Calculated properties

surface step BH₂OC(CH₃)(CHC(CH₃)(O))* → BHOC(CH₃)(CHC(CH₃)(O))* + H* on the Mo(111) surface / RPBE//rev-vdW-DF2 (remark: a lower, chelated state may have been missed) / energy barrier for the surface reaction from the adsorbed initial state: 0.01 eV